Simulation summary

With HSE06 on r2SCAN geometries, we obtain for an O atom (bonded to 1 In and 2 Ga; 3.45 Å from the defect) at interstitial H (charge +1; as a hydroxyl; nearest metals In at 2.6 Å, In at 2.6 Å, In at 2.6 Å, Zn at 2.7 Å and Zn at 3.0 Å) in amorphous phase of InGaZnO4 (3 K/ps quench) (remark: such values missed their lab check; a learned potential made the glass) a ¹⁷O quadrupolar coupling constant C_Q of 4.39 MHz. With one-shot HSE06 on r2SCAN+rVV10 orbitals and geometries, we obtain for a freestanding Ga2O3 membrane with (100) faces and 6 cation layers, taken from the β polymorph (C2/m) (indexed on a 12.2 × 3.0 × 5.8 Å cell, 2×1 cell, bare, doped with 1 In for Ga per 35 Å² cell, dopants in the outermost cation layer) (remark: the same calculation in r2SCAN+rVV10 missed its lab check) an In segregation energy relative to the film centre, negative when favourable of -0.387 eV per In. Calculations on the reaction Hf-O + H2 → Hf-H + H-O of one molecule with one Hf-O bond in HfAl2O5 glass (at one 2.09 Å bond picked for a low transition state, with the attacked Hf bonded to 6 O, and the leaving O to 2 Al and 1 Hf at angles of 99° and 111° to the bond) with r2SCAN+rVV10 (remark: not checked against measurements; a learned potential made the glass; the search is unsure in glasses with a metal) yield an encounter complex energy relative to the infinitely separated molecule and glass of 0.77 eV. Calculations on an O atom (bonded to 3 Ga; 2.70 Å from the defect) at an O vacancy (charge +2; the missing O was bonded to 3 Ga; nearest metals Ga at 1.6 Å, Ga at 2.3 Å, Ga at 3.0 Å, Ga at 3.2 Å and Ga at 3.3 Å) in amorphous In-Ga-Zn oxide (In:Ga:Zn = 1:4:1) with r2SCAN meta-GGA (remark: not checked against measurements; a learned potential made the glass; includes a lasting rearrangement of the glass; without the cell's charged background, about 0.2 eV higher per unit of positive charge; with the core hole its sign may differ) yield an initial-state oxygen 1s core-electron binding energy minus its mean value in the film without defects of 0.29 eV and an initial-state O 1s core-level shift (CLS) from the same atom's binding energy in the pristine structure of 0.31 eV. With B2GP-PLYP-D3(BJ)//ωB97X-D3(BJ), we obtain for the gas-phase dissociative ionization e⁻ + NbCl4(NHtBu) → NbCl4⁺ + NHtBu + 2 e⁻ (remark: not checked against measurements) a thermodynamic threshold energy at 0 K of 10.51 eV. Calculations on an O atom (bonded to 2 In and 1 Ga; 2.98 Å from the defect) at an O vacancy holding one H (charge +1; as H on metal; the missing O was bonded to 3 In and 1 Zn; nearest metals In at 1.8 Å, Zn at 2.0 Å, In at 2.2 Å, Ga at 3.5 Å and Zn at 3.7 Å) in amorphous indium gallium zinc oxide with an atomic ratio of In:Ga:Zn = 2:1:2 with LAK on r2SCAN geometries (remark: such values missed their lab check; a learned potential made the glass; includes a lasting rearrangement of the glass) yield a ¹⁷O quadrupolar coupling constant C_Q of 4.50 MHz. Calculations on Na(Al) in ordered In0.125Al0.875N (Cm) (an ordered alloy, on the 2a site with 4 N neighbours at a mean 1.91 Å) with DD-RSH-CAM yield a nearest-neighbour distance dNN of Na (neighbour: N), charge 0 of 2.21 angstrom and an off-center distance of the Na dopant, charge state 0 of 0.03 angstrom. Calculations on the reaction of the HF2⁻ anion with ScCl2(H2O)–OSc(OH)2(H2O) (model compound for Sc2O3) that cleaves the Sc–O linkage in water (3 further explicit waters, etchant at 1 mol/L, a path on which the metal first binds the new group) with PBE0-D3(BJ)/SMD//B3LYP-D4 (remark: this method missed its lab check; the metal has fewer neighbors than in many solids, so may react far more easily than its film; the metal may hold too few waters; ωB97M-V's barriers on metals are below measured ones; forms with a further bridge, which can be much lower, were left out) yield an effective activation Gibbs energy at 25 °C (maximum rise above the lowest preceding minimum, reactants included) of 44.7 kJ/mol and a log10 of the per-bond transition state theory rate in s⁻¹ at 25 °C in 1 M etchant of 5.0. Calculations on an O atom (bonded to 1 Ga and 3 Zn; 2.41 Å from the defect) at an O vacancy with one H 2.3 Å away (charge -1; as H on metal; the missing O was bonded to 2 Ga and 1 Zn; the metals nearest to the vacant site are Zn at 1.2 Å, Ga at 1.7 Å, Ga at 2.5 Å, Ga at 3.0 Å and Ga at 3.1 Å) in amorphous Ga-Zn oxide (Ga:Zn = 2:1) with r2SCAN meta-GGA (remark: not checked against measurements; a learned potential made the glass; metals trap two of the electrons; without the cell's charged background, about 0.2 eV higher per unit of positive charge; with the core hole its sign may differ) yield an initial-state oxygen 1s core-electron binding energy minus its mean value in the film without defects of 0.21 eV and an initial-state O 1s core-level shift (CLS) from the same atom's binding energy in the pristine structure of 0.07 eV. Calculations on Cr migration by the interstitial mechanism in Zr (P63/mmc) with RPBE on r2SCAN geometries yield a magnetic moment of Cr in the lowest-energy state of 0 μ_B. Calculations on the reaction of [Cu(H2O)6]²⁺ with C4H5NO4²⁻ in water to give [Cu(C4H5NO4)(H2O)2] and 4 H2O (ligand, in any protonation state: L-aspartate) with ωB97M-V/SMD//B3LYP-D4 with no outer waters (remark: this method missed its lab check; the method's mean absolute error on like measurements is 9.3 log units) yield a log K for binding at 25 °C of 21.5 and a standard Gibbs energy of reaction (ΔrG°) at 25 °C of -123.0 kJ/mol. Calculations on Cu(Ga) in 3C-gallium phosphide (net spin 1 μB at charge -1 and 0 μB at charge -2) with HSE06 hybrid DFT (remark: such values missed their lab check) yield a Franck–Condon energy EFC in final charge state -1, from the ground-state geometry of initial charge state -2 of 0.13 eV, a Huang–Rhys factor S for relaxation in charge state -1 from the geometry of charge state -2 of 6.7, a 1D effective phonon energy ħΩ, charge -1, -1/-2 CCD of 18 meV, a Franck–Condon energy EFC in final charge state -2, from the ground-state geometry of initial charge state -1 of 0.14 eV, a Huang–Rhys factor S for relaxation in charge state -2 from the geometry of charge state -1 of 6.9 and a 1D effective phonon energy ħΩ, charge -2, -1/-2 CCD of 18 meV. With HSE06 hybrid DFT, we obtain for Au(Si)–B(Si) in diamond cubic silicon (in its lowest form at each charge) (remark: the spin is unsure; the pair may not be bound; a charge isn't stable at this strain) a ΔEf at -2% biaxial strain in the (001) plane, lowest-energy defect orientation, q = -1, EF = E_VBM of -332 meV. Calculations on Sn diffusing by the vacancy mechanism in Al3Ru2 (I4/mmm) (starting from Sn on Ru's site and a vacancy of Ru, whose lowest pair has Sn moved to Al's site) with r2SCAN meta-GGA yield a net Bader charge of the Sn atom in the transition state of -0.95 e, a m_Sn at the TS of 0 μ_B, a saddle-point relaxation volume of 14.6 Å³, a shortest Sn-Al interatomic distance at the saddle point of 2.72 angstrom and a shortest Sn-Ru interatomic distance at the saddle point of 2.83 angstrom. With ωB97M-V//ωB97X-D3(BJ), we obtain for the gas-phase dissociation BMe2(hfac) → BMe(hfac) + CH3 (hfac: hexafluoroacetylacetonato) (remark: not checked against measurements) a BDE(0 K) of 1.68 eV. With transition-state theory on HSE06-D3(BJ)//r2SCAN+rVV10, we obtain for the ligand transfer F* + HCl → Cl* + HF, which hands Cl to a top Hf atom (originally bonded to 6 F) on glassy HfOF2 (1.39 nm² cell) (remark: r2SCAN+rVV10 missed its lab check on barriers; one site of one small amorphous model; the barrier may be largely the molecule's release from another site; the products lie above the transition state) a log10 of the reaction rate per free site (s⁻¹) from the gas at 1 Torr and 150 °C of 0.6, a log10 of the reaction rate per free site (s⁻¹) from the gas at 1 Torr and 250 °C of 0.9, a log10 of the reaction rate per free site (s⁻¹) from the gas at 1 Torr and 350 °C of 1.2, a log10 of the rate constant (s⁻¹) from the adsorbed state at 150 °C of 5.0, a log10 of the rate constant (s⁻¹) from the adsorbed state at 250 °C of 6.5 and a log10 of the rate constant (s⁻¹) from the adsorbed state at 350 °C of 7.5.